DFT results

Q: What does BLYP give for the Si2C (110) surface [#141] (6.9 Å film)?
A: The theoretical electronic band gap is 0.00 eV.

Task: estimate the DFT (PBEsol) result for the V(Sc)^{0} defect (12-fold site) in Sc5InAl2 intermetallic [#140] (32-atom cell).
Answer: mean density of states in a window of roughly ±0.4 eV centred on E_F 1.121 states/eV per atom

Q: What does PET-OMat-S (machine-learned potential) give for the V(Zr)^{0} defect (11-fold site) in zirconium cobalt selenide (Zr6CoSe2) [#157] (27-atom cell, from the pure elements)?
A: The ΔE_f is 1.76 eV.

Task: estimate the r2SCAN meta-GGA result for a (100) slab of WCoPt2 intermetallic [#139] (5.7 Å film) (remark: doubtful).
Answer: mean density of states in a window of roughly ±0.2 eV centred on E_F 0.524 states/eV per atom and DOS spin polarization near E_F -14.89 %